DFT results

Calculations on Nb5 Ta2 W5 (C2/m, #12) with r2SCAN yield a density of 14.21 g/cm³, a cohesive energy of 7.38 eV/atom and a states at Fermi level of 0.802 per eV per atom.
Calculations on Ce2Ta3O8Se2 (Pnnm) with r2SCAN yield a density of 8.14 g/cm³, an energy above competing phases of -24 meV/atom and a cohesive energy of 6.98 eV/atom.
Calculations on LaMnSi (P4/nmm) with PBEsol yield a density of 6.23 g/cm³, an energy above competing phases of 45 meV/atom and a states at Fermi level of 0.76 per eV per atom.
Calculations on hexagonal Y2O2S (P-3m1) with optB86b-vdW yield a density of 4.93 g/cm³ and an energy above competing phases of -102 meV/atom. In the lab, it shows a density of 4.9 g/cm³ (hexagonal).
With r²SCAN+rVV10, we obtain for Fe1 Ga4 Rh5 (P4/mmm, #123) a density of 10.56 g/cm³, an energy above competing phases of 17 meV/atom, a cohesive energy of 5.27 eV/atom and a states at Fermi level of 0.31 per eV per atom.
Calculations on In31 O32 Ti1 (I4mm, #107) with r2SCAN yield a density of 5.85 g/cm³, an energy above competing phases of 32 meV/atom, a cohesive energy of 4.23 eV/atom and a states at Fermi level of 0.05 per eV per atom.
Calculations on Y4CoGa12 (Im-3m) with r2SCAN yield a density of 6.73 g/cm³, an energy above competing phases of 29 meV/atom, a cohesive energy of 3.82 eV/atom and a states at Fermi level of 0.27 per eV per atom.
Calculations on Fe1 O48 Pb16 Zr15 (P1, #1) with r2SCAN yield a density of 7.94 g/cm³, an energy above competing phases of 44 meV/atom and a cohesive energy of 6.01 eV/atom.
With r2SCAN, we obtain for N4 Sr3 W1 (Pmn21, #31) a density of 5.38 g/cm³, an energy above competing phases of 49 meV/atom and a cohesive energy of 5.19 eV/atom.
With r²SCAN+U, we obtain for KGe2VO6 (C2/c) a density of 4.40 g/cm³ and an energy above competing phases of 30 meV/atom.
With r²SCAN+rVV10, we obtain for AlB2-type zirconium diboride a density of 6.10 g/cm³, a cohesive energy of 7.28 eV/atom and a states at Fermi level of 0.091 per eV per atom. In experiments on ZrB2 (P6/mmm), the density is 6.09 g/cm³ (AlB2 type, X-ray density) and the cohesive energy is 7.11 eV per atom (hexagonal, atomization energy from thermochemical data at 298 K).
Calculations on nickel ultraphosphate (P-1, #2) with r²SCAN+U yield a density of 3.04 g/cm³ and an energy above competing phases of 6 meV/atom.
Calculations on Al1 Hf6 N3 (P21/m, #11) with r2SCAN yield a density of 12.26 g/cm³, an energy above competing phases of 106 meV/atom, a cohesive energy of 6.84 eV/atom and a states at Fermi level of 0.45 per eV per atom.
Calculations on strontium metavanadate (Pnma, #62) with r2SCAN yield a density of 4.22 g/cm³, an energy above competing phases of -3 meV/atom and a cohesive energy of 5.95 eV/atom.
Calculations on Sr3Ir2O7 (P2/c) with r2SCAN yield a density of 7.94 g/cm³, an energy above competing phases of 31 meV/atom and a cohesive energy of 5.32 eV/atom.
With r²SCAN+rVV10, we obtain for Se5 Sn1 Tl2 (I4/mcm, #140) a density of 6.95 g/cm³, an energy above competing phases of 23 meV/atom and a cohesive energy of 3.03 eV/atom.